r2SCAN meta-GGA gives orthorhombic Rh₂GeSb (Pmc2₁) a calculated density of 9.74 g/cm3, an E_hull (compound itself excluded from the hull) of 15 meV atom⁻¹, an atomisation energy per atom of 4.86 eV atom⁻¹ and a D(E_F) of 0.15 per eV per atom.

r2SCAN meta-GGA predicts that a dilute Cu solute in Ti2Fe3Co8Si3 (P4/mmm) has an E_sol(Cu) of -0.01 eV, a ΔH_sol(Cu) at saturation of -0.01 eV, a V(cell with one Cu solute) − V(pristine cell) of -3.8 Å³ and a solution enthalpy difference (at saturation minus from the element) of 0.00 eV.

r2SCAN meta-GGA predicts that rhombohedral K₃Pt₁₀Si₅ (R32) has a formation energy of -0.69 eV atom⁻¹.

r2SCAN meta-GGA gives orthorhombic BaThS₃ (Pnma) an incompressibility of 67 GPa.

HSE06 hybrid DFT predicts that hexagonal ScAlO₃ (P6₃/mmc) has a theoretical smallest direct gap of 6.31 eV, a calculated density of 3.86 g/cm3 and an E_hull (compound itself excluded from the hull) of 23 meV atom⁻¹. As measured, ScAlO3 (perovskite, Pnma) has a density of 4.28 g/cm³.

HSE06 hybrid DFT predicts that Heusler Ru₂HfSn has a theoretical smallest direct gap of 0.41 eV and a theoretical band gap with SOC of 0.33 eV.

r2SCAN meta-GGA gives hexagonal Zn₂B₉N₉ (P6̄2m) (NM calculation) a formation energy of -1.16 eV atom⁻¹.

r2SCAN meta-GGA predicts that orthorhombic CaTbScO₄ (Pnma) has a volume per atom of 12.8 Å^3/atom.

r2SCAN meta-GGA predicts that monoclinic OsAs₂Se (P2₁/c) has a modulus of elasticity in shear of 89 GPa and an elastic modulus (E) of 215 GPa.

r2SCAN meta-GGA predicts that hexagonal ScH₂Br(0001) surface (P6̄m2) has a surface formation energy of 0.03 J/m².

r2SCAN meta-GGA gives Sc6Pd16Ge7 (Fm-3m) a formation energy of -0.78 eV atom⁻¹.

the study of adsorption in HSE06+D4 (starting from r²SCAN+rVV10's structures) gives cation-ordered orthorhombic ZnTiN₂(100) surface (slab: large) a HSE06-D4 adsorption energy of CO of -1.69 eV.